The (100) surface of β-Sn (I41/amd) (14.5 Å film) was studied in DFT-LDA, where its work function equals 4.35 eV. In the lab, the (100) surface of Sn (I41/amd) shows a work function of 4.4 eV ((100) face).
Within r2SCAN meta-GGA, the (001) surface of orthorhombic PtSi (Pnma) (11.8 Å film) is found to have a work function of 4.82 eV. Experiment gives PtSi (Pnma) a work function of 5.4 eV (approximate mid-value of reported values).
MnFeAl2Sn2(0 0 1) (No. 115) (17.9 Å thick layer) was studied in GGA-PBEsol, where its work function equals 4.57 eV.
Within r2SCAN meta-GGA, a nanosheet of Nb2CS2 is found to have a work function of 5.72 eV.